Calculations on Zr2Ru3Sn (space group No. 164) with RPA@r²SCAN yield a formation energy per atom of -0.7 eV per atom.